Cu3Ga4Se8 in Pm by r2SCAN+rVV10 -> shear modulus μ 25 GPa, Young's modulus 65 GPa
Nb2CuAl3 in R-3m by r²SCAN -> shear modulus μ 126 GPa, Young's modulus 301 GPa
Mo5InB5 in Cmmm by r²SCAN -> shear modulus μ 146 GPa, Young's modulus 365 GPa
LiCoC4O4 in P-43m by r²SCAN -> shear modulus μ 3 GPa, Young's modulus 10 GPa
CuGaGeSiP4 in I-4 by r2SCAN+rVV10 -> shear modulus μ 62 GPa, Young's modulus 155 GPa
lithium tellurate (Li2TeO4) in Pbcn by r2SCAN+rVV10 -> shear modulus μ 57 GPa, Young's modulus 141 GPa
In3Te2Se in I4/mmm by r2SCAN+rVV10 -> shear modulus μ 16 GPa, Young's modulus 44 GPa
Y2Ni12P7 in P-6 by r2SCAN+rVV10 -> shear modulus μ 82 GPa, Young's modulus 215 GPa
In4Se5S in I-4m2 by r2SCAN+rVV10 -> shear modulus μ 16 GPa, Young's modulus 43 GPa
LaAlN2 in Pnma by r²SCAN -> shear modulus μ 53 GPa, Young's modulus 139 GPa
BiCuS2 in C2/m by r2SCAN+D4 -> shear modulus μ 22 GPa, Young's modulus 57 GPa
Nb7V8SiO32 in P1 by r2SCAN+U -> shear modulus μ 105 GPa, Young's modulus 273 GPa